Calculations on a Zn atom (bonded to 4 O; 3.06 Å from the defect) at interstitial H (charge -1; as a hydroxyl; nearest metals Ga at 2.4 Å, Zn at 2.6 Å, Ga at 2.6 Å, In at 2.7 Å and In at 2.9 Å) in non-crystalline InGaZnO4 formed by cooling at 3 kelvin per picosecond with r2SCAN (remark: such values missed their lab check; a learned potential made the glass; metals trap two of the electrons, and in HSE06 such forms are almost never as stable as charge +1; includes a lasting rearrangement of the glass) yield a ⁶⁷Zn quadrupole coupling constant (C_Q) of 16.9 MHz and an EFG asymmetry parameter η of 0.40.